{"compound": "AlLa5Mg4", "space_group": "P4/mmm", "system": "neutral Al-on-Mg antisite (14-fold site), 40 atoms per supercell", "method": "r2SCAN", "maximum change in position of a host atom [Å]": 0.128}